Calculations on (cyclopentadienyl)trimethoxohafnium adsorbed on a full inhibitor layer of aniline (bound by aniline + OH* → C6H6N* + H2O; 4.2 per nm²) on amorphous HfO2 with 6.7 OH/nm² (slab cell with a surface area of 1.19 nm²) with optB88-vdW//r²SCAN+rVV10 (remark: not checked against measurements; one patch of a glass that a learned potential made) yield a molecular adsorption energy (negative if bound) of -0.85 eV.
With rev-vdW-DF2//r²SCAN+rVV10, we obtain for bis(ethylbenzene)molybdenum adsorbed on wurtzite CoO(0001) with 5.7 bridging OH per nm² (a model of cobalt's native oxide) (1.40 nm² cell) (remark: not checked against measurements; this method nearly closes the oxide's gap) a molecular adsorption energy (negative if bound) of -0.90 eV.
Calculations on Mo(CO)6 adsorbed on a full inhibitor layer of N,N-dimethylaniline (bound by PhNMe2 → C8H10N* + ½ H2; 2.2 per nm²), less one molecule per cell, on clean TiN(100) (slab cell with a surface area of 1.78 nm²) with rev-vdW-DF2//r²SCAN+rVV10 (remark: not checked against measurements; its electronic state is in doubt) yield a molecular adsorption energy (negative if bound) of -1.16 eV.
With HSE06-D3(BJ)//r²SCAN+rVV10, we obtain for H2 adsorbed on AlN(0001), with NH2 on three in four of the top Al atoms and NH3 on the rest, carrying the product of N-H* + Ru(dmpd)2 → N-Ru(dmpd)* + Hdmpd (slab cell with a surface area of 1.00 nm²) (remark: not checked against measurements; the polar slab has an unscreened field; the precursor's own reaction is doubtful; the reference surface relaxed to a lower form) a molecular adsorption energy (negative if bound) of -0.08 eV.
Calculations on (2,4-dimethylpentadienyl)(ethylcyclopentadienyl)ruthenium adsorbed on a full inhibitor layer of butanethiol (bound by BuSH → C4H9S* + ½ H2; 6.1 per nm²), less one molecule per cell, on bare copper(111) (slab cell with a surface area of 1.48 nm²) with rev-vdW-DF2//r²SCAN+rVV10 (remark: not checked against measurements) yield a molecular adsorption energy (negative if bound) of -0.54 eV.
With r²SCAN+rVV10, we obtain for (cyclopentadienyl)tris(dimethylamido)hafnium adsorbed on bare NiAl(110) (0.92 nm² cell) (remark: not checked against measurements; crowded by its periodic images) a molecular adsorption energy (negative if bound) of -1.46 eV.
With optB88-vdW//r²SCAN+rVV10, we obtain for tris(tert-butoxy)(hydroxy)silane adsorbed on a full inhibitor layer of (dimethylamino)trimethylsilane (bound by SiMe3(NMe2) + H* → SiC3H9* + C2H7N; 2.8 per nm²), less one molecule per cell, on amorphous SiO2 with 4.1 OH/nm² (slab cell with a surface area of 1.45 nm²) (remark: not checked against measurements; one patch of a glass that a learned potential made; the slab has a lower form) a molecular adsorption energy (negative if bound) of -1.30 eV.
With rev-vdW-DF2//r²SCAN+rVV10, we obtain for MoO2Cl2 adsorbed on a full inhibitor layer of aniline (bound by aniline + OH* → C6H6N* + H2O; 3.3 per nm²), less one molecule per cell, on hydroxylated hexagonal La2O3(0001), with 10.0 OH per nm² (1.20 nm² cell) (remark: not checked against measurements; includes a rearrangement of the surface; the slab has a lower form; the surface has many forms, and lower ones may exist) a molecular adsorption energy (negative if bound) of -1.36 eV.
With r²SCAN+rVV10, we obtain for tetrakis(dimethylamido)hafnium adsorbed on a full inhibitor layer of aniline (bound by aniline → C6H6N* + H*; 2.7 per nm²) on pristine amorphous Al2O3 (slab cell with a surface area of 1.11 nm²) (remark: not checked against measurements; one patch of a glass that a learned potential made) a molecular adsorption energy (negative if bound) of -1.21 eV.
With rev-vdW-DF2//r²SCAN+rVV10, we obtain for RuO4 adsorbed on a full inhibitor layer of (dimethylamino)dimethyl(octyl)silane (bound by SiMe2(nOct)(NMe2) → SiC12H28N* + ½ H2; 1.9 per nm²) on bare ruthenium(0001) (slab cell with a surface area of 1.57 nm²) (remark: not checked against measurements; the adsorbed precursor is ionized, so this holds only at about one per cell; the inhibitors move aside, over an unknown barrier) a molecular adsorption energy (negative if bound) of -0.91 eV.
With optB88-vdW//r²SCAN+rVV10, we obtain for tricarbonyl(trimethylenemethane)ruthenium adsorbed on a full inhibitor layer of butanethiol (bound by BuSH + OH* → C4H9S* + H2O; 4.1 per nm²) on amorphous MoO3 with 4.1 OH/nm² (model of the native oxide on Mo) (slab cell with a surface area of 1.46 nm²) (remark: not checked against measurements; one patch of a glass that a learned potential made) a molecular adsorption energy (negative if bound) of -0.98 eV.
With rev-vdW-DF2//r²SCAN+rVV10, we obtain for H2O adsorbed on a full inhibitor layer of HCOOH (bound by HCOOH → CHO2* + ½ H2; 7.4 per nm²) on bare W(110) (1.48 nm² cell) (remark: r2SCAN+rVV10 missed its lab check on layers' densities and losses) a molecular adsorption energy (negative if bound) of -0.54 eV.
With optB88-vdW//r²SCAN+rVV10, we obtain for MoCl5 adsorbed on a full inhibitor layer of butanethiol (bound by BuSH → C4H9S* + ½ H2; 5.0 per nm²), less one molecule per cell, on Mo(110) with a (2×1) overlayer of 0.5 ML O in threefold hollow sites (slab cell with a surface area of 1.82 nm²) (remark: not checked against measurements; the adsorbed precursor is ionized, so this holds only at about one per cell; the reference layer relaxed to a lower form) a molecular adsorption energy (negative if bound) of -1.54 eV.
With rev-vdW-DF2//r²SCAN+rVV10, we obtain for RuO4 adsorbed on bare CoSi2(111) slab with a Si-Co-Si top trilayer (slab cell with a surface area of 1.10 nm²) (remark: not checked against measurements) a molecular adsorption energy (negative if bound) of -4.97 eV.
Calculations on MoO2Cl2 adsorbed on a full inhibitor layer of butylphosphonic acid (bound by BuPO3H2 + OH* → PC4H10O3* + H2O; 1.4 per nm²), less one molecule per cell, on a-WO3 with 4.1 OH/nm² (W native oxide model) (slab cell with a surface area of 1.46 nm²) with ωB97M-V//r²SCAN+rVV10 (remark: not checked against measurements; one patch of a glass that a learned potential made) yield a molecular adsorption energy (negative if bound) of -0.73 eV.
Calculations on MoO2Cl2 adsorbed on a full inhibitor layer of (dimethylamino)trimethylsilane (bound by SiMe3(NMe2) + H* → SiC3H9* + C2H7N; 3.3 per nm²) on Si0.5Ge0.5(100) terminated with OH on the Si atom and H on the Ge atom of every dimer, on alternate sides of the row (slab cell with a surface area of 1.22 nm²) with r²SCAN+rVV10 (remark: not checked against measurements; one random arrangement of the alloy) yield a molecular adsorption energy (negative if bound) of -0.43 eV.
With optB88-vdW//r²SCAN+rVV10, we obtain for bis(ethylbenzene)molybdenum adsorbed on clean c-TaN(100), distorted (slab cell with a surface area of 1.54 nm²) (remark: not checked against measurements; a structure isn't fully relaxed; its electronic state is in doubt; the adsorbed molecule has a nearly broken bond; the ideal slab's distortion is peculiar to this cell) a molecular adsorption energy (negative if bound) of -1.47 eV.
With rev-vdW-DF2//r²SCAN+rVV10, we obtain for trimethylaluminium adsorbed on disordered RuO2 adlayer on Ru(0001) with surface OH coverage of 3.8 per nm² (model of native RuOx on Ru) (slab cell with a surface area of 1.57 nm²) (remark: not checked against measurements; a lower, reacted state exists; includes a change of the surface's moments; includes a rearrangement of the surface; its electronic state is in doubt; one patch of a glass that a learned potential made) a molecular adsorption energy (negative if bound) of -1.74 eV.
With r²SCAN+rVV10, we obtain for H2O adsorbed on a full inhibitor layer of acetylacetone (enol) (bound by Hacac → C5H7O2* + ½ H2; 2.7 per nm²) on bare cobalt(0001) (slab cell with a surface area of 1.47 nm²) (remark: this method missed its lab check on layers' densities and losses) a molecular adsorption energy (negative if bound) of -0.40 eV.
Calculations on HfCl4 adsorbed on GaN(0001) with 3/4 ML OH and 1/4 ML H2O on the top-layer Ga atoms (slab cell with a surface area of 1.05 nm²) with ωB97M-V//r²SCAN+rVV10 (remark: not checked against measurements; includes a surface proton's move; the polar slab has an unscreened field; the slab has a lower form) yield a molecular adsorption energy (negative if bound) of -2.25 eV.
Calculations on HfCl4 adsorbed on a full inhibitor layer of butanethiol (bound by BuSH → C4H9S* + ½ H2; 5.7 per nm²) on bare iridium(111) (slab cell with a surface area of 1.59 nm²) with rev-vdW-DF2//r²SCAN+rVV10 (remark: not checked against measurements) yield a molecular adsorption energy (negative if bound) of -0.23 eV.
With ωB97M-V//r²SCAN+rVV10, we obtain for bis(acetylacetonato)dioxomolybdenum adsorbed on Si(100)-(2×1), with one H on each dimer atom (2.36 nm² cell) (remark: not checked against measurements) a molecular adsorption energy (negative if bound) of -0.94 eV.
With optB88-vdW//r²SCAN+rVV10, we obtain for bis(ethylcyclopentadienyl)ruthenium adsorbed on clean TiC(100) (slab cell with a surface area of 1.21 nm²) (remark: not checked against measurements) a molecular adsorption energy (negative if bound) of -1.05 eV.
Calculations on H2 adsorbed on a-Ta2O5 at 4.7 OH nm⁻² with surface-bound O-Ru(EtCp)* from the Ru(EtCp)(pyrrolyl) + O-H* ligand-exchange step with pyrrole elimination (slab cell with a surface area of 1.27 nm²) with optB88-vdW//r²SCAN+rVV10 (remark: not checked against measurements; one patch of a glass that a learned potential made; the slab has a lower form) yield a molecular adsorption energy (negative if bound) of -0.30 eV.